Computed values

* Pt$_{2}$GeSi(110) surface (space group #99), 9.8 Å thick: PBEsol surface energy 0.8 J/m2
* C54 TiSi$_{2}$ (space group #70), arsenic substitutional on silicon, +1% biaxial strain in the (001) plane, 1/24 doping: PBE length of lattice vector a 4.854 Å, lattice parameter b 8.350 Å, unit-cell edge length c 8.550 Å, mean dopant–neighbour distance over the 10 closest atoms 2.727 Å, volumetric strain based on volume per atom 0.077 %
* Y$_{2}$TaNbO$_{8}$ (space group #5), neutral niobium-on-yttrium antisite defect (site 2 of 2), calculated in a cell of 24 atoms: r²SCAN average outward movement of the atoms coordinating the defect site -0.055 Å, maximum displacement of a host atom from its unrelaxed position 0.072 Å
* α-quartz BeF$_{2}$ (space group #152), lithium substitutional on beryllium, 11.1% Li doping: WC total magnetic moment per cell 1 Bohr magnetons, max. atomic spin moment m$_{s}$ 0.184 Bohr magnetons